Simulation summary

When HfSnS4 [C2/c] is calculated with PET-OMAD-S (machine-learned potential), the mean atomic volume is 23.7 A^3/atom.
We ran HSE06@PBE on B$_4$SbP$_3$ [P$\bar{4}$3m, No. 215] and found that its theoretical band gap is 1.59 eV.
When TiSiC$_2$ [P6$_3$mc, No. 186] is calculated with PET-OMAD-S (machine-learned potential), the elastic constant C$_{44}$ is 49.82 GPa, the polycrystalline Poisson's ratio ν (Hill average) is 0.309, the polycrystalline longitudinal elastic wave velocity v$_l$ is 8.926 km/s, the transverse wave speed c$_T$ in a polycrystalline solid is 4.692 km/s and the Debye temperature derived from elastic moduli is 689.4 K.
When Sr$_4$RhTaO$_8$ [C2/m, No. 12] is calculated with r2SCANh, the theoretical smallest valence-to-conduction band gap at the same k-point is 2.402 eV.